At the harmonic transition-state theory on optB88-vdW//rev-vdW-DF2 level, the loss of one H atom from adsorbed Ir(CH$_2$CHCH$_2$)(CO)$_3$ to the Ir(211) surface, leaving Ir(CH$_2$CCH$_2$)(CO)$_3$* and H*, at a CO precoverage of 7.7 per nm² (1.82 nm² cell) (remark: the same calculation in rev-vdW-DF2 missed its lab check on clean surfaces' barriers; may be too fast, as any rise to the separated fragments isn't counted) shows a common logarithm of the reaction probability per surface collision from the gas phase at 300 °C, layer blocking not included of 0.0.
According to harmonic transition-state theory on rev-vdW-DF2, the loss of one I atom from adsorbed CH$_3$CH$_2$I to the Ru(0001) surface, leaving C$_2$H$_5$* and I*, at a PF$_3$ precoverage of 2.9 per nm² (1.02 nm² cell) (remark: this method missed its lab check on clean surfaces' barriers; any barrier to entering the layer is left out) has a common logarithm of the reaction probability per surface collision from the gas phase at 300 °C, layer blocking not included of 0.0.
At the harmonic transition-state theory on r²SCAN+rVV10//rev-vdW-DF2 level, the reaction CH3OH* → CH3O* + H* on Rh(111) precovered with 1.9 (Cp) per nm² (1.57 nm² cell) (remark: the same calculation in rev-vdW-DF2 missed its lab check on clean surfaces' barriers; any barrier to entering the layer is left out; the slab's lower magnetic state isn't used) shows a common logarithm of the reaction probability per surface collision from the gas phase at 300 °C, layer blocking not included of -2.4.
According to harmonic transition-state theory on RPBE//rev-vdW-DF2, the reaction MoCp(CO)2(NO)* → Mo(cyclo[CCHCHCHCH])(CO)2(NO)* + H* on Mo(110) precovered with 9.1 CO per nm² (1.75 nm² cell) (remark: the barrier may be too high, as the path starts above the reactants' lowest state; the layer rearranges into a higher form than its reference, and a lower one may exist; any barrier to entering the layer is left out; may be too fast, as any rise to the separated fragments isn't counted) has a common logarithm of the reaction probability per surface collision from the gas phase at 300 °C, layer blocking not included of -25.5.
At the harmonic transition-state theory on rev-vdW-DF2 level, cleavage of Si$_3$H$_8$* into SiH$_3$SiH$_2$SiH$_2$* + H* on a tetragonal MoSi$_2$(112) slab terminated by Si and pre-covered by 4.0 PF$_3$ per nm² (1.24 nm² cell) (remark: this method missed its lab check on clean surfaces' barriers; the layer has a lower arrangement that the search missed; the surface itself rearranges; counts from the reactant's rearranged layer; the top may be too high, as its layer is in a higher form than the reactant's; the search may have missed a lower arrangement of the layer) shows a common logarithm of the reaction probability per surface collision from the gas phase at 300 °C, layer blocking not included of -4.0.